Calculated properties

Q: What does BLYP give for CdIn7 (space group Fm-3m, cubic)?
A: The calculated bandgap is 0.00 eV.

Task: estimate the CAM-B3LYP result for Sn3F8 (space group P21/c).
Answer: calculated bandgap 7.44 eV

Q: What does DFT-LDA give for Sn4SSe2Te (space group R3m) (on the lattice of Ge4SSe2Te)?
A: The calculated bandgap is 0.00 eV.

Q: What does DFT (r2SCAN) give for Pb2Mg3S4Se (space group R3m, rhombohedral)?
A: The calculated bandgap is 1.12 eV.

Q: What does DFT (PBEsol) give for CrGa (space group Pm-3m, cubic) (-0.8% axial strain in the [111] direction)?
A: The calculated bandgap is 0.00 eV.

Q: What does hybrid DFT (HSE06) give for Ga6NP4As (space group P3m1) (remark: doubtful: the run may have ended in a false, metastable or unconverged electronic or spin state)?
A: The calculated bandgap is 0.30 eV.

Q: What does WC give for HfAgGe2 (space group P4/nmm, tetragonal)?
A: The calculated bandgap is 0.00 eV.

Task: estimate the DFT (PBEsol) result for SrPbMo2O8 (space group I-4, tetragonal) (-1.6% axial strain in the [001] direction).
Answer: calculated bandgap 2.84 eV

Task: estimate the hybrid DFT (HSE06) result for Sc2Al3SiGe (space group P1).
Answer: calculated bandgap 0.00 eV

Task: estimate the TM result for ZrTaSnS6 (space group Cm, monoclinic) (biaxially strained by +0.5% in the (001) plane).
Answer: calculated bandgap 0.00 eV

Q: What does HSEsol give for NiGe2 (space group C2/m)?
A: The calculated bandgap is 0.00 eV.

Q: What does hybrid DFT (HSE06) give for MnAu8Cu2 (space group C2/m, monoclinic) (biaxially strained by +1.5% in the (100) plane)?
A: The calculated bandgap is 0.00 eV.